Calculated properties

Fe6Co5Pt in P-3m1, trigonal, Fe-site Ni (Ni(Fe)) (next to 8 Co and 6 Fe), 1 out of 18 by HISS → electronic density of states near the Fermi level (within about 0.4 eV) 0.153 states/eV per atom, spin polarisation in the vicinity of the Fermi level 34.43 %, total magnetic moment per cell 87.01 μ_B, highest spin moment of any atom 3.592 μ_B
SrMnSb2 in P4/nmm, tetragonal, Sb-site Sn (Sn(Sb)) (8-fold site), 1 out of 16 by r2SCAN meta-GGA (remark: not the ground state) → electronic density of states near the Fermi level (within about 0.4 eV) 0.457 states/eV per atom, spin polarisation in the vicinity of the Fermi level -38.55 %, total magnetic moment per cell 37.34 μ_B, highest spin moment of any atom 4.439 μ_B
ScInS3, Sc-site Zr (Zr(Sc)) in a sheet, 1 out of 4 by DFT (PBEsol) (remark: doubtful) → workfunction 4.85 eV
NbW3Mo2C3 in P3m1, trigonal, neutral vacant W site (Va(W)) (site 3 of 3), 36-atom supercell, elemental reference states by r2SCAN+SOC (remark: doubtful: it includes the strain energy of another functional's geometry) → defect formation energy 2.13 eV
LaNiO3 in C2/c, monoclinic, (010)-oriented surface, 5.4 Å thick layer by HISS → magnetic moment 0.20 μB/atom
Ta7VC8 in P-1, triclinic, neutral vacant C site (Va(C)) (site 3 of 4), 32-atom supercell, elemental reference states by r2SCAN meta-GGA → defect formation energy 0.71 eV
PuI3 in Cmcm, sheet, 2 layers by LDA+U → highest spin moment of any atom 4.903 μ_B
Ca2MgAg3Al4 in C222, orthorhombic by DFT (PBEsol) → electronic density of states near the Fermi level (within about 0.4 eV) 0.500 states/eV per atom
SrIrCoO6 in P312, (11-20) surface, 5.1 Å film by DFT (PBEsol) → ⟨dNN⟩ 1.877 Å, vertical distance between the film's topmost and bottommost nuclei 6.663 Å, shortest interatomic distance 1.715 Å
Ag2SnTe3 in Fdd2, orthorhombic, (010)-oriented surface, 20.3 Å thick layer by HSE06 hybrid DFT → ionisation energy 5.35 eV
Ag6Al, (101)-oriented slab, ~9 Å thick ({771} of the parent cubic lattice), outermost Ag replaced by Au by r2SCAN meta-GGA → workfunction 4.35 eV
Ca2LaIr in Pnma, orthorhombic, (100)-oriented surface, 11.3 Å thick layer by HSE06 hybrid DFT → electronic density of states near the Fermi level (within about 0.2 eV) 0.801 states/eV per atom